When rhombohedral HgGa$_{4}$As$_{4}$Te (space group R3m) is calculated with PET-OMat-S (machine-learned potential), the shear modulus (Hill average) is 26.62 GPa, the Young's modulus (Hill average) is 68.25 GPa, the elastic constant C11 is 91.46 GPa, the elastic constant C12 is 30.03 GPa, the elastic constant C13 is 29.11 GPa and the elastic constant C33 is 112.1 GPa.
We ran LDA on TiZrSe3Te (space group P3m1) and found that its volume is 22.4 Å³/atom.